formula  system  theory  remark  result
clean TiN(100) surface  tris(methylcyclopentadienyl)yttrium adsorbed on a full inhibitor layer of aniline (bound by aniline → C6H6N* + ½ H2; 4.5 per nm²), 1.78 nm² periodic slab model  r2SCAN+rVV10  -  shortest distance from the molecule's C to an inhibitor's H 2.52 Å; height of the precursor's Y above the undisturbed layer's top heavy atom 4.6 Å; net Bader charge of the adsorbed molecule -0.01 e
bare tungsten(110)  Mo(CO)6 adsorbed on a full inhibitor layer of aniline (bound by aniline → C6H6N* + ½ H2; 2.7 per nm²), 1.48 nm² periodic slab model  transition-state theory on rev-vdW-DF2//r2SCAN+rVV10  not checked against measurements; with estimated vibrations  Arrhenius activation energy of molecular desorption (250 °C) 0.38 eV; log10 of the rate constant of molecular desorption in s⁻¹ (150 °C) 11.8; log10 of the rate constant of molecular desorption in s⁻¹ (250 °C) 12.7
amorphous HfO2 with 6.7 F per nm²  reaction [C4H9S]* + MoO2Cl2 → Cl* + [C4H9S]MoO2Cl at a full inhibitor layer of butanethiol (bound by BuSH + F* → C4H9S* + HF; 4.2 per nm²), less one molecule per cell,, 1.19 nm² cell, gas at 10 Pa  transition-state theory on rev-vdW-DF2//r2SCAN+rVV10  not checked against measurements; from a constrained structure, not a true saddle; one patch of a glass that a learned potential made; other bonds change too; the slab has a lower form; the true top may be higher; with estimated vibrations  log10 of the net rate per site in s⁻¹, ignoring competing reactions (250 °C) 0.2; log10 of the net rate per site in s⁻¹, ignoring competing reactions (400 °C) 0.0; log10 of the net rate per site in s⁻¹, ignoring competing reactions (550 °C) -0.2
Ru(0001)-(1×1)-H with H in fcc sites  reaction Ru(tmm)(CO)3 → C7H5O3Ru* + H* (by C-H scission; Ru(tmm)(CO)3 = tricarbonyl(trimethylenemethane)ruthenium), 1.01 nm² supercell, gas pressure 10 Pa  transition-state theory on r2SCAN+rVV10  this method missed its lab check on sticking probabilities; another reaction may be faster; assumes that the H is carried off; with estimated vibrations  log10 of the net rate per site in s⁻¹, ignoring competing reactions (150 °C) -18.6; log10 of the net rate per site in s⁻¹, ignoring competing reactions (250 °C) -15.2; log10 of the net rate per site in s⁻¹, ignoring competing reactions (350 °C) -12.9; log10 of the net rate per site in s⁻¹, ignoring competing reactions (450 °C) -11.2
α-cristobalite SiO2(101) with 4.9 Q³ silanols per nm²  HfCl4 adsorbed on a full inhibitor layer of (dimethylamino)trimethylsilane (bound by SiMe3(NMe2) + H* → SiC3H9* + C2H7N; 2.5 per nm²), less one molecule per cell,, 1.63 nm² periodic slab model  transition-state theory on optB88-vdW//r2SCAN+rVV10  not checked against measurements; with estimated vibrations  Arrhenius activation energy of molecular desorption (250 °C) 1.21 eV; log10 of the rate constant of molecular desorption in s⁻¹ (150 °C) 3.8; log10 of the rate constant of molecular desorption in s⁻¹ (250 °C) 6.5; log10 of the rate constant of molecular desorption in s⁻¹ (350 °C) 8.4
bare copper(111)  reaction C5H7N2* + H2 → IMe + H* at a full inhibitor layer of 1,3-dimethylimidazol-2-ylidene (bound by IMe → C5H7N2* + ½ H2; 3.4 per nm²), 1.48 nm² periodic slab model  rev-vdW-DF2//r2SCAN+rVV10  r2SCAN+rVV10 missed its lab check on layers' densities and losses  reaction energy (from the separated reactants to the adsorbed products) -0.75 eV; reaction energy (from the separated reactants to the separated products) 0.37 eV; reaction energy (from the separated reactants to the separated products, with the surface annealed) 0.25 eV; desorption energy of the gaseous product 1.12 eV
amorphous Al2O3 surface with an OH density of 7.2 nm⁻² and chemisorbed O-Ru(EtCp)* formed when Ru(EtCp)(dmpd) reacts at O-H* and releases Hdmpd  reaction Ru(EtCp)* + H2 → RuH* + EtCpH, 1.11 nm² periodic slab model  optB88-vdW//r2SCAN+rVV10  not checked against measurements; one patch of a glass that a learned potential made; the reference surface relaxed to a lower form; the slab has a lower form  reaction energy (from the separated reactants to the separated products) 3.73 eV; reaction energy (from the separated reactants to the separated products, with the surface annealed) 3.50 eV